Calculated properties

Ta in bcc Mo at the Σ = 3 symmetric tilt boundary, GB plane (111), rotation axis [1-10], one solute atom per 0.69 nm²
functional: RPBE
remark: only its sign in r2SCAN was checked against measurements
effect of solute on work of separation, per solute atom, Rice-Wang (positive = cohesion-enhancing, negative = embrittling), ground-state solute site on either fracture surface: -0.08 eV

gaseous W(CO)3⁻, anion of: tricarbonyltungsten
functional: ωB97M-V//ωB97X-D3(BJ)
lowest-energy spin multiplicity: 2

α-cristobalite SiO2(101) with 4.9 Q³ silanols/nm², O atom (in C13H17HfO4; bonded to 2 O) of the adsorbed product of the step O-Hf(MeCp)2(OMe)* + O3 → O-Hf(MeCp)(OMe)(MeCpO3)* (earlier: Hf(MeCp)2Me(OMe) binds at O-H and loses Me as CH4), coverage 0.61 per nm²
functional: r2SCAN ΔSCF on r2SCAN+rVV10 geometries
remark: its lab check passed, but had no case like this; the product may have lower forms; less sure, as electrons probably drifted into a level that the hole pulls down
O 1s BE (vs. E_vac of the adsorbate-free surface, one-point calibration to experiment): 540.14 eV
O 1s chemical shift referenced to the substrate's own O 1s line: 2.16 eV
final-state term of ΔE_B(O 1s) relative to the substrate peak: -0.77 eV

[ZnF2(H2O)4](aq) ⇌ [ZnF2(OH)(H2O)]⁻(aq) + 2 H2O + H⁺(aq)
functional: ωB97M-V/SMD//B3LYP-D4 with 12 explicit outer waters
remark: this method missed its lab check; the method's mean absolute error on like measurements is 1.6 log units
acid ionization constant (pK_a) at 25 °C: 11.6
standard Gibbs free energy of reaction at 25 °C: 66.4 kJ mol⁻¹

beta-Si3N4 (0001) with 6.0 OH and 6.0 NH groups per nm², bis(cyclopentadienyl)dimethylhafnium adsorbed, 1.50 nm² cell
functional: r2SCAN+rVV10
remark: the slab has a lower form
adsorption-induced dipole moment per cell, positive if its positive end points away from the surface: 0.76 e Å
zero-point energy correction to the adsorption energy: 0.04 eV
harmonic-limit adsorption entropy at 250 °C, 1 bar: -187 J/(mol K)

the aqueous equilibrium [Mg(H2O)6]²⁺ ⇌ [Mg(OH)(H2O)5]⁺ + H⁺
functional: r2SCAN-D4/SMD//B3LYP-D4 with no outer waters and a literature proton hydration energy
remark: the same calculation in ωB97M-V/SMD missed its lab check; the method's mean absolute error on like measurements is 4.0 log units
acid ionization constant (pK_a) at 25 °C: 11.8

single vanadium adatom on suspended monolayer PtS2 (1T polytype) without defects, where it lands, in a periodic sheet of 48 atoms
functional: HSE06+rVV10 on r2SCAN+rVV10 geometries
highest occupied level relative to vacuum on the atom side: -6.33 eV
ε_LUMO relative to E_vac on the atom's side: -5.12 eV

the gas-phase reaction Ti(NMe2)4 → TiH(NMe2)3 + MeN=CH2
functional: ωB97M(2)//PBE0-D3(BJ)
remark: not checked against measurements
ΔH(298 K) of reaction: 191.0 kJ mol⁻¹

amorphous InGaZnO4 with a surface OH concentration of 6.9 per nm², reaction O-H* + O-SiH2Cl* → (O)2SiH2* + HCl (later ligand exchange; following O-H* + SiH2Cl2 → O-SiH2Cl* + HCl; the grafted Si is bonded to one O of the surface), 1.16 nm² cell
functional: transition-state theory on ωB97M-V//r2SCAN+rVV10
remark: r2SCAN+rVV10 missed its lab check on barriers; may be largely strain; one patch of a glass that a learned potential made
decadic logarithm of the kinetic constant for passing over the barrier, k in s⁻¹, at 100 °C: 1.7
decadic logarithm of the kinetic constant for passing over the barrier, k in s⁻¹, at 200 °C: 3.7
decadic logarithm of the kinetic constant for passing over the barrier, k in s⁻¹, at 300 °C: 4.9
decadic logarithm of the kinetic constant for passing over the barrier, k in s⁻¹, at 400 °C: 5.8

Al (Fm-3m), substitutional Cu atom
functional: RPBE + defect scattering theory
dρ_0/dc (c → 0): 0.689 μΩ cm per at.%

amorphous In-Ga-Zn-O (In:Ga:Zn = 1:3:2), Zn atom (bonded to 4 O; 3.60 Å from the defect) at an O vacancy holding one H (charge +1; as H on metal; the missing O was bonded to 2 Ga and 1 Zn; nearest metals Ga at 2.0 Å, Ga at 2.0 Å, Zn at 2.9 Å, Ga at 3.2 Å and Ga at 3.3 Å)
functional: HSE06 on r2SCAN geometries
remark: such values missed their lab check; a learned potential made the glass
⁶⁷Zn NMR quadrupolar coupling parameter C_Q: -22.6 MHz

a Ge dangling bond (backed by two Ge and one O) near the interface of GeO2 on Ge(001), 0.9 Å into the Ge from interface 1, total charge 0, reaction: Ge-H + H′2 → Ge-H′ + HH′
functional: HSE06 + transition-state theory with a kT/h prefactor
remark: one path at one site in one model; an end point may not be fully relaxed; more than one step, with one saddle converged; not checked against measurements
log10 of the ZPE-corrected forward rate constant in s⁻¹ at 125 °C: -18.7
log10 of the ZPE-corrected forward rate constant in s⁻¹ at 400 °C: -5.6
log10 of the reverse-reaction rate per second with zero-point vibrational energy correction, 125 °C: -21.3
log10 of the reverse-reaction rate per second with zero-point vibrational energy correction, 400 °C: -7.1